Formula & Symmetry & Functional & Result \\
\hline
CuZn6Ga2 & #71 & DFT (r2SCAN) & states at the Fermi level per eV per atom of its element (Cu 3d) 0.049; states at the Fermi level per eV per atom of its element (Zn 3d) 0.011; states at the Fermi level per eV per atom of its element (Ga 4s) 0.053; states at the Fermi level per eV per atom of its element (Ga 4p) 0.57 \\
Zr5P2Te4 & #166 & r2SCAN+rVV10 & states at the Fermi level per eV per atom of its element (Zr 4d) 0.45; states at the Fermi level per eV per atom of its element (P 3p) 0.046; states at the Fermi level per eV per atom of its element (Te 5s) 0.007; states at the Fermi level per eV per atom of its element (Te 5p) 0.11 \\